DFT results

| crystal | symmetry | case | functional | remark | principal ²⁷Al hyperfine value (smallest in size) [MHz] | principal ²⁷Al hyperfine value (middle in size) [MHz] | principal ²⁷Al hyperfine value (largest in size) [MHz] |
|---|---|---|---|---|---|---|---|
| wurtzite AlN | P63mc | Zn on Al's site next to a vacancy of Al, charge -1, spin 3/2, about Cs symmetry, nucleus: Al with 4 N at 1.84 to 1.89 Å, 1.84 Å from the atom with the most spin, mean of 2 alike | HSE | the isotropic part lacks core polarization | -8.23 | -9.63 | -9.88 |
| α-Al2O3 | - | Zr at the Al position neighboring La at the Al position, charge -1, spin 1, about C1 symmetry, nucleus: Al with 6 O at 1.73 to 2.03 Å, 3.32 Å from the atom with the most spin | HSE | the isotropic part lacks core polarization | 13.4 | 13.6 | 15.8 |